Calculated properties

formula & case & theory & remark & mean Cl-Al ICOHP for added chlorine bonded to 1 Al [eV] & average Cl–Al ICOBI of added Cl atoms coordinated to 1 Al \\
\hline
Al(110) + 2.2 Cl/nm² (adsorbed on the bare surface) & 0.90 nm² cell & r2SCAN+rVV10 & from a provisional projection & -6.73 & 0.83 \\